Boron diffusing interstitially in MoSi2 (I4/mmm, no. 139) (highest TS for 3D diffusion, B coordination: 4 Si + 2 Mo, off-lattice host Si) was studied in r²SCAN, where its shortest B-Si interatomic distance equals 1.96 Å, its shortest B-Mo interatomic distance equals 2.19 Å, its B–vacancy distance (vacancy on the nearest ideal Si site) equals 0.59 Å and its boron hopping distance equals 2.41 Å.